First-principles data

Q: What does rev-vdW-DF2 give for the reaction Si3H8* → SiH3SiH2* + SiH3* on Si-terminated C54-TiSi2(111) precovered with 3.9 (Cp) per nm² (A = 1.82 nm²) (remark: the layer has a lower arrangement that the search missed; the saddle has no imaginary mode on a rigid slab; the layer rearranges into a higher form than its reference, and a lower one may exist; DFT didn't follow the whole path)?
A: The stretched Si–Si distance of the dissociating bond in the transition state is 2.72 Å, the Q_ads^TS (Bader, net) is -0.53 e and the zero-point energy correction to the forward activation energy is -0.02 eV.